Simulation summary

Compound & System & Method & Result \\
\hline
Co(CO)₂/CoAl(110) with mixed Al/Co termination & - & rev-vdW-DF2 & length of the Co–O bond in the adsorbed state 1.96 angstrom \\
Co(acac) adsorbed on Si-terminated CoSi2(111) & acac: acetylacetonate & rev-vdW-DF2 & length of the Co–O bond in the adsorbed state 2.06 angstrom; largest C-O bond length inside the adsorbate 1.40 angstrom \\